{"formula": "B2 rubidium chloride", "experiment": "RbCl (NaCl type, Fm-3m): band gap = 8.2 eV", "xc": "HSE06", "computed min. direct gap [eV]": 6.59}
{"formula": "monoclinic Nd3Y(BO3)4", "sg": "Pm, no. 6", "xc": "r2SCAN", "remark": "4f levels left out", "computed min. direct gap [eV]": 5.22}
{"formula": "orthorhombic KBBr4", "sg": "Pnna, no. 52", "xc": "HSE06", "computed min. direct gap [eV]": 5.26}
{"formula": "rhombohedral La6MoO12", "sg": "R-3, no. 148", "xc": "HSE06", "computed min. direct gap [eV]": 3.75}
{"formula": "RbAu", "sg": "Fm-3m", "xc": "HSE06", "computed min. direct gap [eV]": 2.64}
{"formula": "Au3Sc2InO6", "sg": "P63/mcm", "xc": "HSE06", "computed min. direct gap [eV]": 2.67}
{"formula": "orthorhombic Li4ZnWN4", "sg": "Pmmn, no. 59", "xc": "HSE06", "computed min. direct gap [eV]": 4.33, "computed fundamental gap including spin–orbit effects [eV]": 4.19}
{"formula": "orthorhombic BaNbO2N", "sg": "Pmc2_1, no. 26", "xc": "HSE06", "computed min. direct gap [eV]": 2.59}
{"formula": "tetragonal yttrium hydride oxide", "sg": "P4/nmm, no. 129", "xc": "r2SCAN", "computed min. direct gap [eV]": 2.99}
{"formula": "cubic Cu6WSiSe8", "sg": "F-43m, no. 216", "xc": "HSE06", "computed min. direct gap [eV]": 1.82}
{"formula": "monoclinic KSrGeF7", "sg": "C2, no. 5", "xc": "HSE06", "computed min. direct gap [eV]": 7.57}
{"formula": "hexagonal La3WO6(BO3)", "sg": "P6_3, no. 173", "xc": "HSE06", "computed min. direct gap [eV]": 4.88}
{"formula": "Sr(ClO2)2", "sg": "C2/m", "xc": "HSE06", "computed min. direct gap [eV]": 4.51}
{"formula": "CuWO2(AsO4)", "sg": "Pnma", "xc": "r2SCAN", "computed min. direct gap [eV]": 1.67}
{"formula": "tetragonal Zn3PF3", "sg": "I4mm, no. 107", "xc": "HSE06", "computed min. direct gap [eV]": 3.91}
{"formula": "orthorhombic SnGeSe3", "sg": "Cmc2_1, no. 36", "xc": "r2SCAN+rVV10", "computed min. direct gap [eV]": 1.36}